Calculated properties

formula	symmetry	case	functional	result	expt.
AlPt<sub>8</sub>	-	(100) thin film, about 8 Å thick ({110} on the underlying cubic axes)	PBEsol	unit-cell edge length a 3.896 Å; b lattice parameter 8.272 Å; avg. NN distance r<sub>NN</sub> 2.662 Å; z<sub>max</sub> − z<sub>min</sub> of the atomic positions 6.745 Å	-
NiAs-type AlAs	-	selenium on the aluminum site, 1 in 18	r2SCAN	unit-cell edge length a 3.760 Å; c lattice constant 5.984 Å; average nearest-neighbor distance at the 6-coordinate dopant site 2.701 Å; relative change in mean atomic volume 1.292 %	-
SnAg<sub>2</sub>S<sub>2</sub>Te	Cmc2<sub>1</sub>, #36	-	HSE06	unit-cell edge length a 12.52 Å; b lattice parameter 7.431 Å; c lattice constant 7.116 Å; ρ 5.279 g/cm3; avg. NN distance r<sub>NN</sub> 2.509 Å; shortest interatomic contact 2.380 Å	-
rock-salt TiN	-	-	r2SCAN	unit-cell edge length a 4.232 Å	a = 4.24 Å
AlGdO<sub>3</sub>	Imma, #74	fluorine on the oxygen site (5-fold site), 1 in 24	PBEsol	unit-cell edge length a 5.244 Å; b lattice parameter 7.447 Å; c lattice constant 5.289 Å; average nearest-neighbor distance at the 2-coordinate dopant site 2.024 Å; relative change in mean atomic volume 0.842 %	-
L12 Rh<sub>3</sub>Ta	Pm-3m, #221	iron on the rhodium site, 1 in 24	PBEsol	unit-cell edge length a 3.841 Å; average nearest-neighbor distance at the 12-coordinate dopant site 2.695 Å; relative change in mean atomic volume -0.415 %	-
Ga<sub>3</sub>In<sub>4</sub>Sb<sub>7</sub>	I-4m2, #119	zinc on the gallium site (site 2 of 2), 1 in 6	r2SCAN	unit-cell edge length a 4.497 Å; c lattice constant 44.69 Å; average nearest-neighbor distance at the 4-coordinate dopant site 2.652 Å; relative change in mean atomic volume -0.399 %	-
LiNbO3-type ZnSnO3	R3c	P substituting for Zn, 1 in 8	r2SCAN	unit-cell edge length a 5.283 Å; c lattice constant 14.32 Å; average nearest-neighbor distance at the 3-coordinate dopant site 1.672 Å; relative change in mean atomic volume 2.064 %	-
Al<sub>2</sub>GaInSb<sub>4</sub>	Amm2, #38	-	r2SCAN	unit-cell edge length a 4.427 Å; b lattice parameter 8.865 Å; c lattice constant 24.96 Å	-
wadsleyite (Mg<sub>2</sub>SiO<sub>4</sub>)	Imma, #74	sodium on the magnesium site (site 1 of 3), 1 in 8	r2SCAN	unit-cell edge length a 5.773 Å; b lattice parameter 11.49 Å; c lattice constant 8.267 Å; average nearest-neighbor distance at the 6-coordinate dopant site 2.189 Å; relative change in mean atomic volume 1.870 %	-
Ag3SbTe4	C2/m	Bi substituting for Te (next to 4 Ag and 2 Sb), 1 in 12	r2SCAN	unit-cell edge length a 11.78 Å; b lattice parameter 8.447 Å; c lattice constant 4.350 Å; average nearest-neighbor distance at the 6-coordinate dopant site 3.042 Å; relative change in mean atomic volume 0.512 %	-
AgLaSi	Cmcm, #63	-	r2SCAN	unit-cell edge length a 4.471 Å; b lattice parameter 7.741 Å; c lattice constant 8.207 Å; ρ 6.428 g/cm3; avg. NN distance r<sub>NN</sub> 2.819 Å; average distance between Ag and its 3 nearest neighbours 2.581 Å	-
RhScAs	Pnma, #62	-	r2SCAN	unit-cell edge length a 6.549 Å; b lattice parameter 3.992 Å; c lattice constant 7.542 Å; ρ 7.506 g/cm3; avg. NN distance r<sub>NN</sub> 2.580 Å; shortest interatomic contact 2.482 Å	-
Mg2Rh5B4	Fmmm	N substituting for B, 8.33% N	r2SCAN	unit-cell edge length a 5.381 Å; b lattice parameter 9.390 Å; c lattice constant 11.11 Å; average nearest-neighbor distance at the 5-coordinate dopant site 2.062 Å; relative change in mean atomic volume -0.400 %	-
InPt<sub>8</sub>	I4/mmm, #139	-	r2SCAN	unit-cell edge length a 8.428 Å; c lattice constant 3.970 Å; ρ 19.73 g/cm3; avg. NN distance r<sub>NN</sub> 2.804 Å; shortest interatomic contact 2.802 Å	-
TaZrC	C2/m, #12	-	r2SCAN	unit-cell edge length a 11.59 Å; b lattice parameter 3.203 Å; c lattice constant 5.602 Å; ρ 10.23 g/cm3; avg. NN distance r<sub>NN</sub> 2.211 Å; conventional unit-cell parameter β 117.5 degrees	-
BaCa3Pd	I4mm	-	r2SCAN	unit-cell edge length a 5.804 Å; c lattice constant 11.84 Å	-
RuNb<sub>2</sub>Si<sub>2</sub>	C2/m, #12	-	r2SCAN	unit-cell edge length a 8.610 Å; b lattice parameter 8.610 Å; c lattice constant 4.082 Å	-
GaAuHf<sub>4</sub>N<sub>2</sub>	P-6m2, #187	germanium on the gallium site, 1 in 4	r2SCAN	unit-cell edge length a 3.232 Å; c lattice constant 13.78 Å; average nearest-neighbor distance at the 12-coordinate dopant site 3.043 Å; relative change in mean atomic volume -0.279 %	-
Mo2BC	Cmcm	-	r2SCAN	unit-cell edge length a 3.096 Å; b lattice parameter 17.41 Å; c lattice constant 3.066 Å	-
CuCo<sub>3</sub>La<sub>2</sub>As<sub>4</sub>	P-4m2, #115	aluminum on the arsenic site (site 2 of 3), 25% Al	r2SCAN	unit-cell edge length a 4.145 Å; c lattice constant 9.962 Å; average nearest-neighbor distance at the 4-coordinate dopant site 2.401 Å; relative change in mean atomic volume -0.456 %	-
Co<sub>2</sub>NbV<sub>3</sub>	P4/mmm, #123	-	PBEsol	unit-cell edge length a 2.999 Å; c lattice constant 8.546 Å; ρ 7.853 g/cm3; avg. NN distance r<sub>NN</sub> 2.532 Å; average distance between V and its 14 nearest neighbours 2.725 Å	-
Mo<sub>5</sub>Si<sub>3</sub>	C2/c, #15	iron on the silicon site (next to 8 Mo and 2 Si), 1 in 12	r2SCAN	unit-cell edge length a 10.81 Å; b lattice parameter 9.653 Å; c lattice constant 4.866 Å; average nearest-neighbor distance at the 10-coordinate dopant site 2.532 Å; relative change in mean atomic volume -0.271 %	-
USiS	P4/nmm	Nb substituting for U, 1 in 8	PBEsol	unit-cell edge length a 3.673 Å; c lattice constant 7.879 Å; average nearest-neighbor distance at the 9-coordinate dopant site 2.698 Å; relative change in mean atomic volume -1.501 %	-